Calculated properties

We ran HSE06 on tetragonal OsB (osmium monoboride) (space group I41md) and found that its computed band gap is 0.00 eV.
We ran HISS on orthorhombic ZrRuFeSi (space group Imm2) and found that its computed band gap is 2.14 eV.